Calculated properties

CsK₂YNb₂O₈ (space group #156) was studied in r2SCAN meta-GGA, where its magnetization M equals 0.00 μ_B/atom. an YSi (001)/tetragonal GeO₂ (101) stack, lattice match 2 was studied in r²SCAN+rVV10 with HSE06 band edges (remark: this method failed a lab check: a barrier's change between two metals on one substrate), where its n-type SBH equals 0.0715 eV and its p-type SBH equals 3.68 eV. NaBr (100) on a Cu₂CdGeSe₄ (001) substrate was studied in r²SCAN+rVV10, where its ideal work of separation equals 0.340 J m⁻², its smallest cross-interface atomic separation equals 2.84 Å and its dipole potential step across the interface equals -0.402 eV. Within r²SCAN+rVV10 with HSE06 band edges, the WSe₂ (0001)/Ba₅Nb₄O₁₅ (0001) heterointerface is found to have a VBO (WSe₂ − Ba₅Nb₄O₁₅) of 1.19 eV and a CBO (WSe₂ − Ba₅Nb₄O₁₅) of -1.50 eV. TaTe₄ (100) on a MgO (100) substrate was studied in r²SCAN+rVV10 (remark: this method failed a lab check: work of separation), where its ideal work of separation equals 0.310 J m⁻². the ZnSnF₆ (011̄2)/InF₃ (011̄2) heterointerface was studied in r²SCAN+rVV10 with HSE06 band edges, where its VBO (ZnSnF₆ − InF₃) equals 0.669 eV and its CBO (ZnSnF₆ − InF₃) equals 0.557 eV. Within r²SCAN+rVV10, hexagonal C (0001) on a Ta₂Se (001) substrate is found to have an ideal work of separation of 0.399 J m⁻², a smallest cross-interface atomic separation of 3.37 Å and a contact potential difference Φ(C) − Φ(Ta₂Se) of 0.596 eV. Within r2SCAN meta-GGA, the Pt₃Os/a-Al₂O₃ interface (remark: a learned potential made the glass; this method failed a lab check: effective work function on HfO₂) is found to have an effective gate work function φ_m,eff of 5.18 eV. Within r²SCAN+rVV10, Au (111) on an YAg (110) substrate, lattice match 2 is found to have an ideal work of separation of 3.03 J m⁻², a smallest cross-interface atomic separation of 2.88 Å and a contact potential difference Φ(Au) − Φ(YAg) of 1.80 eV. Within HSE06 with spin–orbit coupling, In0.4375Ga0.5625As0.4375Sb0.5625/In0.125Al0.5Ga0.375As0.5Sb0.5 on InAs(001) is found to have a CBO (In₀.₁₂₅Al₀.₅Ga₀.₃₇₅As₀.₅Sb₀.₅ − In₀.₄₃₇₅Ga₀.₅₆₂₅As₀.₄₃₇₅Sb₀.₅₆₂₅) of 0.556 eV, a VBO (In₀.₄₃₇₅Ga₀.₅₆₂₅As₀.₄₃₇₅Sb₀.₅₆₂₅ − In₀.₁₂₅Al₀.₅Ga₀.₃₇₅As₀.₅Sb₀.₅) of 0.195 eV, a computed E_g(In₀.₄₃₇₅Ga₀.₅₆₂₅As₀.₄₃₇₅Sb₀.₅₆₂₅) of 0.307 eV and a computed E_g(In₀.₁₂₅Al₀.₅Ga₀.₃₇₅As₀.₅Sb₀.₅) of 1.06 eV. Ta₅C₄N (space group #87) was studied in r2SCAN meta-GGA, where its modulus of rigidity (G) equals 211 GPa and its tensile modulus equals 522 GPa. Within an estimate of the branch point (r²SCAN+rVV10), HgGa₂O₄ (space group #227) is found to have an E_CNL − E_V of 2.54 eV. Within r²SCAN+rVV10 with HSE06 band edges, the Cu₃NbSe₄ (100)/LaOBr (001) heterointerface is found to have a VBO (Cu₃NbSe₄ − LaOBr) of 2.25 eV and a CBO (Cu₃NbSe₄ − LaOBr) of -0.626 eV. TaS₂ (0001) on a Co₂FeAl (100) substrate was studied in r²SCAN+rVV10, where its ideal work of separation equals 2.51 J m⁻², its smallest cross-interface atomic separation equals 2.15 Å and its contact potential difference Φ(TaS₂) − Φ(Co₂FeAl) equals 1.91 eV. a FeCo (110)/Li₂S (111) stack, lattice match 2 was studied in r²SCAN+rVV10 with HSE06 band edges (remark: this method failed a lab check: a barrier's change between two metals on one substrate), where its n-type SBH equals 2.35 eV and its p-type SBH equals 1.97 eV. Ir (110) on a BaSiN₂ (010) substrate was studied in r²SCAN+rVV10, where its smallest cross-interface atomic separation equals 2.29 Å and its dipole potential step across the interface equals 4.47 eV. the Ge/Si₀.₅₆₂₅Ge₀.₄₃₇₅ heterojunction (substrate: Ge(001)) was studied in HSE06 with spin–orbit coupling, where its CBO (Si₀.₅₆₂₅Ge₀.₄₃₇₅ − Ge) equals -0.395 eV, its VBO (Ge − Si₀.₅₆₂₅Ge₀.₄₃₇₅) equals 0.319 eV, its computed E_g(Ge) equals 0.716 eV and its computed E_g(Si₀.₅₆₂₅Ge₀.₄₃₇₅) equals 0.640 eV. When Ca2SnS4 (Pnma) is measured, the density is 2.9256 g/cm³ (orthorhombic, calculated from X-ray cell). Ca2SnS4 (space group Pnma) was studied in r2SCAN meta-GGA, where its volumetric mass density equals 2.89 g/cm^3, its energy relative to competing phases equals 1 meV per atom and its cohesion energy equals 4.36 eV/atom. Within r²SCAN+rVV10, Cr (110) deposited on Al-terminated 211 MAX-type V₂AlC (0001) is found to have an ideal work of separation of 3.95 J m⁻², a metal–substrate work of adhesion W_a (not exceeding 2σ_metal) of 3.95 J m⁻², a contact angle of 74.9 ° and a vertical distance across the interface of 2.28 Å. the Bi₄Si₃O₁₂ (110)/InP (110) heterointerface was studied in r²SCAN+rVV10 with HSE06 band edges, where its VBO (Bi₄Si₃O₁₂ − InP) equals -1.51 eV and its CBO (Bi₄Si₃O₁₂ − InP) equals 1.95 eV. the In₀.₁₂₅Ga₀.₈₇₅As/In₀.₁₂₅Al₀.₆₂₅Ga₀.₂₅As heterojunction (substrate: In₀.₁₂₅Ga₀.₈₇₅As(001)) was studied in HSE06 with spin–orbit coupling, where its CBO (In₀.₁₂₅Al₀.₆₂₅Ga₀.₂₅As − In₀.₁₂₅Ga₀.₈₇₅As) equals 0.543 eV, its VBO (In₀.₁₂₅Ga₀.₈₇₅As − In₀.₁₂₅Al₀.₆₂₅Ga₀.₂₅As) equals 0.340 eV, its computed E_g(In₀.₁₂₅Ga₀.₈₇₅As) equals 1.05 eV and its computed E_g(In₀.₁₂₅Al₀.₆₂₅Ga₀.₂₅As) equals 1.93 eV. the RbCl (100)/CsPbF₃ (100) heterointerface was studied in r²SCAN+rVV10 with HSE06 band edges, where its VBO (RbCl − CsPbF₃) equals -2.27 eV and its CBO (RbCl − CsPbF₃) equals 1.26 eV. Ba3Cd2As2F4 (space group I4/mmm) was studied in r²SCAN+rVV10, where its ΔE_f equals -2.69 eV/atom. Within r²SCAN+rVV10 with HSE06 band edges, a Ta₂N (101̄0)/GaPO₄ (101̄0) stack (remark: this method failed a lab check: a barrier's change between two metals on one substrate) is found to have an n-type SBH of 0.492 eV and a p-type SBH of 6.22 eV.